With MACE-MPA-0 (machine-learned potential), we obtain for Li6HgO4 [P4_2/nmc] (remark: doubtful: the cell is unstable against strain in DFT) a c44 of 16.18 GPa, a VRH Poisson's ratio of 0.334, a polycrystalline longitudinal sound velocity of 5.025 km s⁻¹, an isotropic aggregate VS of 2.508 km s⁻¹ and a Debye characteristic temperature from elastic data of 383.1 K.